α-PdCl$_2$ (110) surface, reaction Pd* + 2 Cl* + H(Me2amd)(g) → Pd vacancy + PdCl(Me2amd)(g) + HCl(g) (Me2amd = N,N'-dimethylacetamidinate) at a top Pd atom (originally bonded to 4 Cl), 1.55 nm² cell | HSE06-D3(BJ)//r2SCAN+rVV10 (remark: r2SCAN+rVV10 missed its lab check on which materials etch) | overall reaction energy, normalized per atom removed: 4.95 eV
an N vacancy near the interface of Si3N4 on Si(111), 0.8 Å into the amorphous Si3N4 from interface 1, at a site bonded to 3 Si | DFT-HSE06 (remark: one site in one model; one charge is only metastable; this method missed its lab check; includes rebonding) | E − E$_v$ of Si for the vertical 0 → +1 transition: 0.22 eV | reorganisation energy released in charge state +1 after vertical charge transition from 0: 1.13 eV | ΔQ between the relaxed geometries of charge states +1 and 0: 6.8 amu^½ Å
S segregant at the N-terminated Ir(111)/WC-type TaN(0001) coincidence interface, one solute atom per 1.02 nm², matched at 16:13 surface cells, rotated by 13.9°, TaN strained by 2.7% and 2.7% | DFT-PBEsol (remark: not checked against measurements; an idealized interface, with no sites tried inside the TaN) | segregation energy at the most stable site, relative to a substitutional site in bulk Ir (negative = favorable segregation): -2.47 eV
amorphous multicomponent oxide with In, Ga and Zn cations in a mole ratio of 2:1:2, Ga atom (bonded to 4 O; 3.25 Å from the defect) at an O vacancy (charge +2; the missing O was bonded to 2 In and 1 Ga; nearest metals Ga at 2.0 Å, In at 2.2 Å, In at 2.5 Å, Ga at 3.3 Å and Zn at 3.6 Å) | DFT-r2SCAN (remark: such values missed their lab check; a learned potential made the glass; includes a lasting rearrangement of the glass) | nuclear quadrupole coupling constant C_Q of ⁷¹Ga: 31.5 MHz | asymmetry parameter η of the electric field gradient tensor: 0.46